Computed values

| crystal | symmetry | theory | Fermi-surface-averaged spin splitting (GGA-PBE) [meV] |
|---|---|---|---|
| TaMo2S6 | No. 8 | PBE with spin-orbit coupling | 121 |
| PdSbPo | No. 198 | PBE with spin-orbit coupling | 94 |